With transition-state theory on rev-vdW-DF2//r²SCAN+rVV10, we obtain for the reaction [I]* + Hf(NMe2)4 → NMe2* + [I]Hf(NMe2)3 (Hf(NMe2)4 = tetrakis(dimethylamido)hafnium) at a full inhibitor layer of iodoethane (bound by EtI → C2H5* + I*; 2.7 per nm²), less one molecule per cell, on clean (111) surface of copper (lateral cell area 1.48 nm², under 10 Pa of gas) (remark: not checked against measurements; with estimated vibrations) a lg(r_net / s⁻¹) per site, competing pathways excluded, T = 150 °C of -10.9, a lg(r_net / s⁻¹) per site, competing pathways excluded, T = 250 °C of -9.8 and a lg(r_net / s⁻¹) per site, competing pathways excluded, T = 350 °C of -9.1.
With RPBE, we obtain for the Σ51 (551)[1-10] symmetric tilt grain boundary in rock-salt HfN (remark: not checked against measurements; a lower structure may exist) a work of separation, W_sep of 2.60 J m-2.
With optB88-vdW//rev-vdW-DF2, we obtain for Cl* on Si-terminated HfSi(210) (lattice constants b < c < a) (remark: the same calculation in rev-vdW-DF2 missed its lab check on binding energies) a G_ads (harmonic), 10 Pa, 200 °C of -3.10 eV, a G_ads (harmonic), 10 Pa, 300 °C of -2.90 eV and a G_ads (harmonic), 10 Pa, 400 °C of -2.70 eV.
Calculations on tetratin triphosphide (R-3m) (after r2SCAN structural relaxation) with DFT-HSE06 yield a (ρ₀λ)_a, constant mean free path of 17.9 ×10⁻¹⁶ Ω m², a (ρ₀λ)_c, constant mean free path of 32.2 ×10⁻¹⁶ Ω m² and a product of bulk resistivity and electron mean free path ρ_0λ (constant λ, conductivity averaged over directions) of 21.0 ×10⁻¹⁶ Ω m².